SnO2(110) (rutile, initially clean) following 1:2 O-to-Br exchange of 1.6 O/nm², 1.29 nm² cell; r2SCAN+rVV10 (remark: from a provisional projection; sensitive to the slab's thickness); mean Br-Sn ICOHP (added Br bonded to 1 Sn) -5.20 eV; mean Br-Sn bond order ICOBI (added Br bonded to 1 Sn) 0.78